First-principles data

## YTiZr (space group P3m1), fixed YScZr cell
DFT (PBEsol) results
resistivity–mean free path product in the basal plane: 9.972 10⁻¹⁶ Ω m²
product of resistivity and electron mean free path along the c direction: 13.01 10⁻¹⁶ Ω m²

## La2Rh3Zn (space group R-3m)
DFT (PBEsol) results
resistivity–mean free path product in the basal plane: 16.15 10⁻¹⁶ Ω m²
product of resistivity and electron mean free path along the c direction: 12.67 10⁻¹⁶ Ω m²
Poisson's ratio (Voigt–Reuss–Hill average): 0.361
polycrystalline longitudinal sound velocity: 4.263 km/s
aggregate shear-wave velocity V_S: 1.988 km/s
elastic Debye temperature θ_D: 252.9 K

## ZrIr2Ni (space group P4/mmm)
r2SCAN meta-GGA results
resistivity–mean free path product in the basal plane: 8.303 10⁻¹⁶ Ω m²
product of resistivity and electron mean free path along the c direction: 12.15 10⁻¹⁶ Ω m²

## CaPdCuZn (space group R3m)
r2SCAN meta-GGA results
resistivity–mean free path product in the basal plane: 9.288 10⁻¹⁶ Ω m²
product of resistivity and electron mean free path along the c direction: 18.86 10⁻¹⁶ Ω m²

## Mg2NiCu (space group P4/mmm)
r2SCAN meta-GGA results
resistivity–mean free path product in the basal plane: 8.076 10⁻¹⁶ Ω m²
product of resistivity and electron mean free path along the c direction: 8.867 10⁻¹⁶ Ω m²

## LaPt2As2 (space group I4/mmm)
DFT (PBEsol) results
resistivity–mean free path product in the basal plane: 10.27 10⁻¹⁶ Ω m²
product of resistivity and electron mean free path along the c direction: 21.05 10⁻¹⁶ Ω m²
Poisson's ratio (Voigt–Reuss–Hill average): 0.385
polycrystalline longitudinal sound velocity: 4.003 km/s
aggregate shear-wave velocity V_S: 1.732 km/s
elastic Debye temperature θ_D: 215.6 K

## NbRu3 (space group I4/mmm)
DFT (PBEsol) results
resistivity–mean free path product in the basal plane: 5.589 10⁻¹⁶ Ω m²
product of resistivity and electron mean free path along the c direction: 5.346 10⁻¹⁶ Ω m²
relative total energy (P63/mmc phase taken as zero): 49.13 meV atom⁻¹

## ZrIr2Ga (space group I4/mmm)
r2SCAN meta-GGA results
resistivity–mean free path product in the basal plane: 66.07 10⁻¹⁶ Ω m²
product of resistivity and electron mean free path along the c direction: 5.712 10⁻¹⁶ Ω m²